DFT results

Compound; Space group; Case; Functional; Remark; out-of-plane strain normal to (101̄0) [%]
ordered Mg₀.₇₅Zn₀.₂₅O; R3̄m; (101̄0)-plane biaxial strain: -0.75%; GGA-PBEsol; doubtful; 0.340
PdAu; R3̄m; (101̄0)-plane biaxial strain: +3.6%; GGA-PBEsol; -; -3.971